When CoBeSi (Pnma) is calculated with r2SCAN meta-GGA, the ρ is 4.91 g/cm³, the cohesion energy is 4.59 eV/atom and the total density of states (TDOS) at E_F is 0.517 per eV per atom.
We ran r2SCAN meta-GGA on In₃RhO₆(111) (#206) and found that its surface energy σ is 1.2 J/m^2.
We ran r²SCAN+rVV10 on InAlWO6 (P321) and found that its total magnetic moment per atom is 0.0 μ_B/atom.
When Zr₂TiSi(201) (#86) is calculated with r2SCAN meta-GGA, the surface energy σ is 1.9 J/m^2.